First-principles data

We ran r2SCAN meta-GGA on a metal with a share of the trapped electrons at interstitial H (charge -1; with two electrons trapped on metals) in amorphous In-Ga-Zn oxide (In:Ga:Zn = 1:2:1) (remark: such values missed their lab check, which had only other elements; a learned potential made the glass; some sites may ionize in a larger cell; most sites include a lasting rearrangement of the glass; most sites are probably less stable than at charge +1) and found that its mean magnitude of the ¹¹⁵In quadrupolar coupling constant C_Q over 27 sites where that atom is In is 339 MHz, its min abs(C_Q) for ¹¹⁵In over 27 sites where that atom is In is 200 MHz, its maximum magnitude of the ¹¹⁵In quadrupolar coupling constant C_Q over 27 In sites is 527 MHz, its 1σ spread in the magnitude of C_Q(¹¹⁵In) across 27 In sites is 78 MHz, its average magnitude of C_Q = e²qQ/h for ¹¹⁵In over the 9 sites with In–O coordination number 3 is 373 MHz and its average magnitude of C_Q = e²qQ/h for ¹¹⁵In over the 13 sites with In–O coordination number 4 is 315 MHz. When the nearest metal to an H on metal at an O vacancy holding two H (charge +2) in amorphous multicomponent oxide with In, Ga and Zn cations in a mole ratio of 2:1:3 is calculated with HSE06 on r2SCAN geometries (remark: such values missed their lab check, which had only other elements; a learned potential made the glass; some sites include a lasting rearrangement of the glass), the mean magnitude of the ¹¹⁵In quadrupolar coupling constant C_Q over 4 sites where that atom is In is 313 MHz, the min abs(C_Q) for ¹¹⁵In over 4 sites where that atom is In is 208 MHz, the maximum magnitude of the ¹¹⁵In quadrupolar coupling constant C_Q over 4 In sites is 469 MHz and the 1σ spread in the magnitude of C_Q(¹¹⁵In) across 4 In sites is 111 MHz.